DFT results

## YScInN3 [P3m1]
DFT-HSE06 results
calculated E_g (direct): 3.182 eV

## CoNi2Cu [Pmm2], (110) surface plane, 8.0 Å film
DFT-PBEsol results
DOS within ~0.2 eV of E_F: 1.225 states/eV per atom
spin polarization ratio near the Fermi energy: -73.58 %
maximum local spin moment: 1.764 Bohr magnetons

## LaSi2NbO8 [I-4m2], (100) surface plane, 6.9 Å film
SevenNet-0 (machine-learned potential) results
surface energy per unit area: 0.38 J/m2

## InGaSb2 [P-4m2], neutral Sb vacancy (next to 2 Ga and 2 In), 24-atom cell, from the pure elements
RPBE results
remark: doubtful: it includes the strain energy of another functional's geometry
ΔE_f: 1.80 eV

## GeNiSi, (110)-oriented film, about 8 Å thick, with V for the outermost Si
DFT-PBEsol results
avg. NN distance r_NN: 2.336 Å
thickness between the outermost atoms: 6.093 Å
nearest-neighbor distance between a substituted site and the rest of the film: 2.427 Å

## SnSSe [P-3m1], tin-site tantalum (TaSn), 25% Ta
vdW-DF-cx results
remark: doubtful
net spin magnetic moment per cell: 0.451 Bohr magnetons
maximum local spin moment: 0.285 Bohr magnetons

## ordered NbAs0.5P0.5 [Pc], (010) surface plane, 4.8 Å film
PET-MAD-S 1.6 (machine-learned potential) results
surface energy per unit area: 1.81 J/m2

## SiCO4 [C2221], oxygen-site nitrogen (NO) (site 1 of 2), 12.5% N
PBE+D3(BJ) results
net spin magnetic moment per cell: 1 Bohr magnetons
maximum local spin moment: 0.295 Bohr magnetons

## Sc2O3 [P-3m1], (11-20) surface, 10.1 Å film
DFT-PBE results
ionization energy: 4.70 eV

## SiGe [Pmma], (001) surface, 5.6 Å film, hydrogen-capped
HSE06@PBE results
electron affinity (EA): 3.07 eV

## AlNbN2Br2 [Pm]
PBE+D3(BJ) results
m_e*: 0.73 m_e

## BiAl3O6 [R3], Sn substituting for Bi, 1 in 4
PET-OMat-S (machine-learned potential) results
substitutional energy: 0.04 eV

## La5Sn3 [P63/mcm], neutral Sn vacancy, 32-atom cell
DFT (LDA) results
DOS within ~0.4 eV of E_F: 1.135 states/eV per atom

## B4As3N [P-43m]
PET-OMAD-S+D3(BJ) (machine-learned potential) results
bulk elastic modulus: 180 GPa

## Pt3SSe5 [P31m], sheet, 2 layers
DFT-HSE06 results
remark: doubtful
ionization energy: 5.44 eV

## beta-Si3N4 [P63/m], (0001) surface plane, 4.4 Å film
PBE+D3 results
electron affinity (EA): 4.64 eV
expt.: Si3N4 (amorphous): electron affinity 2.1 eV